{"formula": "Ca2Ag intermetallic", "sg": "I4/mcm, no. 140", "xc": "HSE06 hybrid DFT", "bulk modulus B [GPa]": 27}
{"formula": "HgZn4SSe4", "sg": "R3m", "xc": "Stillinger-Weber (force field)", "bulk modulus B [GPa]": 65}
{"formula": "Sr2CdO3", "sg": "I4/mmm", "xc": "r2SCAN meta-GGA", "bulk modulus B [GPa]": 100}
{"formula": "MoRh2", "sg": "P63/mmc", "xc": "DFT (PBEsol)", "bulk modulus B [GPa]": 286}